Li3GaSiO5 (Pna2_1, orthorhombic) by r2SCAN → strongest infrared line 805 cm-1, strongest infrared line's intensity 579 km/mol, total infrared intensity 5489 km/mol, highest polar longitudinal frequency 1080 cm-1
Ca(PF6)F (P-1, triclinic), electrons as charge carriers by r2SCAN+SOC → Seebeck coefficient at 900 K (doping 1e+18 per cm³) -584 μV/K, Seebeck coefficient at 900 K (doping 1e+19 per cm³) -387 μV/K, Seebeck coefficient at 900 K (doping 1e+20 per cm³) -198 μV/K, Seebeck coefficient at 900 K (doping 1e+21 per cm³) -59 μV/K
Heusler Co2TiGa by r2SCAN → vibrational free energy (50 K) 40 meV/atom, vibrational free energy (100 K) 39 meV/atom, vibrational free energy (200 K) 27 meV/atom, vibrational free energy (298 K) 4 meV/atom, vibrational free energy (600 K) -105 meV/atom, vibrational free energy (1000 K) -310 meV/atom
La3CuSiSe7 (P6_3, hexagonal) by r2SCAN → band gap's slope at 300 K (by thermal expansion) 0.03 meV/K, band gap's zero point shift (by thermal expansion) 3 meV, band gap's shift at 300 K (by thermal expansion) 11 meV